Computed values

SrMg2Y in P4/mmm, (110) slab, 8.4 Å thick film | DFT (LDA) | mean density of states in a window of roughly ±0.2 eV centred on E_F 1.502 states/eV per atom
ScBi2S4Cl in C2/m, (010) surface, 3.9 Å film | DFT-PBEsol | ionization potential (IP) 6.71 eV
L12 MnPd3 | hybrid DFT (HSE06) | magnetization M 1.30 μB per atom
In2Al2AsSb3 in P1, (010) slab, 11.0 Å thick film | HSE12s | conduction band minimum below the vacuum level 4.07 eV